Formula	Space group	Case	Theory	Remark	Result
Fe₂Pt₃Ni₇	C2/m, monoclinic	-	DFT-r2SCAN	-	longitudinal sound velocity v_l (polycrystalline) 5.307 km s⁻¹; speed of sound (shear waves, polycrystal) 2.863 km s⁻¹; Debye temperature from elastic constants 414.1 K
V₆WFe	Amm2, orthorhombic	-0.5% (001) biaxial strain	DFT-r2SCAN	-	a-axis lattice constant 4.196 Å; b-axis lattice constant 5.939 Å; unit-cell parameter c 8.368 Å; calculated density 8.684 g/cm3; mean nearest-neighbor separation 2.547 Å; minimum first-shell distance around V 2.533 Å
Cr₂Co₃Sn₂	R3m, rhombohedral	+2% (0001) biaxial strain	DFT-PBEsol	-	a-axis lattice constant 4.209 Å; unit-cell parameter c 19.58 Å; calculated density 8.593 g/cm3; mean nearest-neighbor separation 2.457 Å; minimum first-shell distance around Cr 2.382 Å; maximum first-shell bond length around chromium 2.861 Å
Ba₄CoNi₃Ga₈	Cm, monoclinic	-	DFT-r2SCAN	-	average volume per atom 21.9 Å^3/atom
Sr₂Zn₂As₃	C2/m, monoclinic	-	HLE16	-	theoretical direct band gap 0.643 eV
RbFeGaF₆	P312, trigonal	-	DFT-r2SCAN	-	maximum local spin moment 3.605 μB
hexagonal HfB₂	-	-	DFT-PBEsol	-	reflectance R at λ = 589 nm 52.80 %; RI at 589 nm 3.628
Ba₂CoHgO₄	P2/m, monoclinic	-	DFT-HSE06	-	maximum local spin moment 2.281 μB
LiSeO₄	P1̄, triclinic	-	DFT-r2SCAN	doubtful	harmonic average of the effective mass of holes over crystal directions 5.393 m₀
rhombohedral S	-	+0.75% (0001) biaxial strain	r2SCAN+D3(BJ)	-	theoretical direct band gap 2.270 eV
CrRuGa	P3m1, trigonal	-	DFT-r2SCAN	-	elastic tensor component C13 106.3 GPa; elastic tensor component C33 304.3 GPa; elastic tensor component C44 89.44 GPa; maximum local spin moment 3.140 μB; VRH Poisson's ratio 0.281; longitudinal sound velocity v_l (polycrystalline) 5.786 km s⁻¹
Y₂SeO₆	I4̄2m, tetragonal	-	HSE12s	-	theoretical energy gap 6.06 eV